First-principles data

Within HSE06, Ga on As's site in zinc-blende GaAs (F-43m) (charge +1, spin 3/2, about Td symmetry, nucleus: As with 4 Ga at 2.45 to 2.46 Å, 6.94 Å from the atom with the most spin, mean of 12 alike) (remark: the ground state is unsure) is found to have an arsenic-75 quadrupolar coupling constant C_Q of -1.61 MHz, a η_Q of 0.01, a spin density integrated over the atom's Voronoi cell of 0.002 electrons and a p-orbital spin population in the atom's PAW sphere of 0.002 electrons.